{"compound": "LuAlB2O6", "space_group": "R-3", "system": "Cd-for-Al substitution (CdAl), substituted fraction x = 1/4", "method": "vdW-DF2", "remark": "doubtful: it includes the strain energy of another functional's geometry", "substitution energy [eV]": 7.50}